DFT results

We ran MACE-MPA-0 (machine-learned potential) on a (100) slab of ordered Hf₀.₅Ti₀.₅Si (Pmn2₁) (3.7 Å film) and found that its surface formation energy is 1.8 J/m^2.
We ran r2SCAN on a (110) slab of Rh-Al compound RhAl₃ (P4/mmm) (4.0 Å film) (remark: doubtful: it includes the strain energy of another functional's geometry) and found that its surface formation energy is 1.6 J/m^2.
When a (110) slab of chalcopyrite CuInSe₂ (8.1 Å film) is calculated with LDA (remark: doubtful: it includes the strain energy of another functional's geometry), the surface formation energy is 0.5 J/m^2.
When a (100) slab of Pt-Ni compound PtNi₃ (C2/m) (12.7 Å film) is calculated with PBE, the surface formation energy is 1.8 J/m^2.